Simulation summary

r2SCAN meta-GGA predicts that the 11 O atoms (those within 4 Å of the defect) at an O vacancy (charge 0; the missing O was bonded to 3 In and 1 Zn; nearest metals Zn at 1.5 Å, In at 2.1 Å, In at 2.1 Å, In at 2.6 Å and In at 3.5 Å) in amorphous In-Ga-Zn-O (In:Ga:Zn = 2:1:1) (remark: not checked against measurements; a learned potential made the glass; it may ionize in a larger cell) has an average defect-induced change in the initial-state O 1s binding energy of the same atoms of 0.10 eV. r2SCAN meta-GGA predicts that the 12 non-hydroxyl O atoms (those within 4 Å of the defect) at interstitial H (charge -1; as a hydroxyl; nearest metals Zn at 2.2 Å, In at 2.3 Å, In at 2.4 Å, In at 2.6 Å and Zn at 2.7 Å) in amorphous indium zinc oxide with an atomic In:Zn ratio of 2:1 (remark: not checked against measurements; a learned potential made the glass; it may ionize in a larger cell; metals trap two of the electrons, and in HSE06 such forms are almost never as stable as charge +1; includes a lasting rearrangement of the glass; without the cell's charged background, about 0.2 eV higher per unit of positive charge) has an average defect-induced change in the initial-state O 1s binding energy of the same atoms of 0.07 eV. r2SCAN meta-GGA gives the 13 non-hydroxyl O atoms (those within 4 Å of the defect) at interstitial H (charge -1; as a hydroxyl; nearest metals Ga at 2.5 Å, In at 2.7 Å, Ga at 3.1 Å, In at 3.2 Å and Ga at 3.2 Å) in amorphous indium gallium oxide with an atomic In:Ga ratio of 1:2 (remark: not checked against measurements; a learned potential made the glass; the structure isn't a minimum in HSE06; metals trap two of the electrons, and in HSE06 such forms are almost never as stable as charge +1; includes a lasting rearrangement of the glass; without the cell's charged background, about 0.2 eV higher per unit of positive charge) an average defect-induced change in the initial-state O 1s binding energy of the same atoms of -0.16 eV. r2SCAN meta-GGA gives the 12 non-hydroxyl O atoms (those within 4 Å of the defect) at interstitial H (charge +1; as a hydroxyl; nearest metals Ga at 2.3 Å, Ga at 2.6 Å, In at 2.7 Å, Zn at 3.2 Å and In at 3.2 Å) in amorphous In-Ga-Zn-O (In:Ga:Zn = 4:1:1) (remark: not checked against measurements; a learned potential made the glass; without the cell's charged background, about 0.2 eV higher per unit of positive charge) an average defect-induced change in the initial-state O 1s binding energy of the same atoms of 0.07 eV.